Computed values

one N2 molecule on freestanding 1H-MoS2 monolayer with a Mo-centred vacancy complex that removes all six bonded S, at the bottom of the physisorption potential well by r2SCAN+rVV10 (remark: the molecule can also react with the sheet) → center-of-mass height h_COM measured from the sheet midplane 3.54 Å, in-plane radial distance r of the center of mass from the defect center 0.29 Å, tilt angle of the molecular axis from the sheet normal 34 deg, Bader charge of the molecule -0.02 e, closest N(molecule)···S(sheet) contact 3.70 Å, closest N(molecule)···Mo(sheet) contact 4.35 Å
isolated Cl2 molecule on an unsupported h-BN monolayer containing a 13-atom pore (three rings around one B) with one H on each of the 9 rim atoms, at the bottom of the physisorption potential well by r2SCAN+rVV10 → center-of-mass height h_COM measured from the sheet midplane 0.01 Å, in-plane radial distance r of the center of mass from the defect center 0.01 Å, tilt angle of the molecular axis from the sheet normal 3 deg, Bader charge of the molecule 0.01 e, closest Cl(molecule)···H(sheet) contact 3.01 Å, r_ClCl of the molecule 1.983 Å